Simulation summary

1. amorphous In-Ga-Zn oxide (In:Ga:Zn = 3:2:1), O atom (neighbours Ga at 1.83 Å (which has 4 O), Ga at 1.88 Å (4 O), Ga at 1.92 Å (5 O); 2.4 Å from the defect) at an O vacancy (charge 0; the missing O was bonded to 2 In and 2 Ga; nearest metals In at 1.9 Å, Ga at 2.2 Å, In at 2.3 Å, Ga at 2.4 Å and In at 2.9 Å), 1 eV broadening, energy scale calibrated to ZnO's measured peak: LAK with a full core hole on r2SCAN geometries (remark: not checked against measurements; a learned potential made the glass) peak cross-section of the O K-edge absorption (1st of 2 peaks) 1.16 Mb, peak cross-section of the O K-edge absorption (2nd of 2 peaks) 0.49 Mb
2. low-density amorphous InGaZnO<sub>4</sub> (4.75 g/cm³), O atom (of a hydroxyl; neighbours In at 2.24 Å (which has 6 O), In at 2.25 Å (6 O), In at 2.25 Å (5 O); H at 0.977 Å; 0.98 Å from the defect) at interstitial H (charge +1; as a hydroxyl; nearest metals In at 2.8 Å, In at 2.8 Å, Ga at 2.8 Å, In at 2.9 Å and Ga at 2.9 Å), broadening of 1 eV, energy axis shifted so the ZnO peak matches experiment: r2SCAN with half a core hole (remark: not checked against measurements; a learned potential made the glass) peak cross-section of the O K-edge absorption (1st of 2 peaks) 0.76 Mb, peak cross-section of the O K-edge absorption (2nd of 2 peaks) 2.00 Mb
3. amorphous In-Zn oxide (In:Zn = 2:1), O atom (neighbours In at 2.12 Å (which has 5 O), In at 2.16 Å (6 O), In at 2.18 Å (5 O), In at 2.24 Å (5 O)), defect-free, quenched sample 2, 1 eV broadening, energy scale calibrated to ZnO's measured peak: LAK with a full core hole on r2SCAN geometries (remark: not checked against measurements; a learned potential made the glass) peak cross-section of the O K-edge absorption (1st of 3 peaks) 1.18 Mb, peak cross-section of the O K-edge absorption (2nd of 3 peaks) 0.67 Mb, peak cross-section of the O K-edge absorption (3rd of 3 peaks) 0.44 Mb